DFT results

Crystal, Space group, Functional, Result
Co2Fe2Mn, #166, r2SCAN meta-GGA, density 8.02 g/cm³; energy above competing phases 66 meV/atom; cohesive energy 4.55 eV/atom; states at Fermi level 0.32 per eV per atom
Rb3SbTe4, #161, r2SCAN+rVV10, density 4.44 g/cm³; energy above competing phases 21 meV/atom; cohesive energy 2.73 eV/atom